First-principles data

r²SCAN+D3(BJ)-ATM run on MgIn2SnN4 (I-42m) finished: minimum optical phonon frequency ω_min at the Γ point (imaginary modes negative) = 137.8 cm^-1
r2SCAN run on CuAl2Se3I (Cm), at 2 GPa finished: unit-cell parameter a = 12.98 Å, cell parameter along the b axis = 3.857 Å, c lattice constant = 6.898 Å, crystallographic density Dx = 4.692 g/cm3, nearest-neighbor distance averaged over all atoms = 2.401 Å, minimum first-shell coordination distance d_min of Al = 2.372 Å
r2SCAN run on SrVF6 (R-3m) (remark: doubtful: the cells may differ in a second way, such as a distortion that only some of them made, so their differences needn't come from the stated change) finished: calculated E_gap = 0.75 eV
r²SCAN+D3(BJ) run on NSe2O (P-1, no. 2) finished: crystallographic density Dx = 4.015 g/cm3, nearest-neighbor distance averaged over all atoms = 1.711 Å, unit-cell parameter a = 4.164 Å, cell parameter along the b axis = 7.879 Å, mean first-shell distance ⟨R⟩ for the Se site = 1.730 Å